DFT results

compound, space group, functional, remark, excess enthalpy over a mechanical mixture of P-4m2 AgGaTe2 and P-4m2 AgInTe2 [meV per atom]
Ag3In2GaTe6, C2, HSE06 hybrid DFT, doubtful: it includes the strain energy of another functional's geometry, -0.759